Experimentally, HfO2 (phase not stated) has a density of 10.2 g/cm³. According to DFT-PBEsol, anatase HfO<sub>2</sub> has a density of 8.467 g/cm³, a mean distance to the nearest neighbour of 2.048 Å, a lattice constant a of 3.973 Å, a lattice constant c of 10.46 Å and a mean distance from the Hf site to its 6 nearest neighbours of 2.071 Å.
At the DFT-PBEsol level, AgCuAl [I4mm] shows a computed band gap of 0.0 eV.
According to SevenNet-l3i5 (machine-learned potential), Bi<sub>2</sub>MnFeO<sub>6</sub> [R3] (remark: without LO-TO splitting) has a highest zone-center phonon of 479 cm⁻¹.
According to DFT-PBE, RbLaAl2As2 [Pm] (remark: doubtful: the gap is so narrow that the bands may be inverted) has an electron effective mass of 0.28 electron masses.